Computed values

We ran DFT (PBEsol) on tetragonal BiCuCs2Cl6 [P4/mmm] and found that its formation energy is -1.3 eV atom⁻¹. We ran MS2 on orthorhombic SnCdSTe [Amm2] (remark: doubtful: it includes the strain energy of another functional's geometry) and found that its formation energy is -0.3 eV atom⁻¹. When rhombohedral InScLu2N4 [R3m] is calculated with DFT (PBE), the formation energy is -1.3 eV atom⁻¹. We ran DFT (PBE) on hexagonal Fe3MnPr8 [P6_3mc] and found that its formation energy is 0.3 eV atom⁻¹. When Mg3In2GeO8 [Cm] is calculated with DFT (PBE) (remark: doubtful: it includes the strain energy of another functional's geometry), the formation energy is -2.1 eV atom⁻¹. When CuZnCrF6 [P-31c] is calculated with PBE+U, the formation energy is -2.4 eV atom⁻¹. When trigonal NiPd2Si6 [P-3m1] is calculated with LAK (remark: doubtful: it includes the strain energy of another functional's geometry), the formation energy is 0.0 eV atom⁻¹. When TiNbCN [P4/mmm] is calculated with rev-vdW-DF2, the formation energy is -1.2 eV atom⁻¹. When TlCuMnN2 [P-4m2] is calculated with DFT (PBEsol), the formation energy is 0.3 eV atom⁻¹. Experimentally, V2O5 (Pmmn) has a formation enthalpy of -1552 kJ/mol (298 K). We ran DFT (r2SCAN) on monoclinic V2O5 [C2/m] (remark: doubtful: it includes the strain energy of another functional's geometry) and found that its formation energy is -2.4 eV atom⁻¹. We ran PET-OMat-S (machine-learned potential) on hexagonal Zr2NCl [P-6m2] and found that its formation energy is -1.2 eV atom⁻¹. We ran DFT (PBE) on rhombohedral MoTa3S6 [R3] (remark: doubtful: it includes the strain energy of another functional's geometry) and found that its formation energy is -0.9 eV atom⁻¹.